Compound & Symmetry & System & Theory & Result \\
\hline
Ag9Ge2O8I & C2/m & point defect Cl_O (site 3 of 3), 1 in 16 & PBEsol & electronic density of states near the Fermi level (within about 0.4 eV) 0.087 states/eV per atom \\
Rh2Ta & Cmmm & (0 1 0)-oriented surface, 17.9 Å film & optB88-vdW & vacuum work function 4.57 eV \\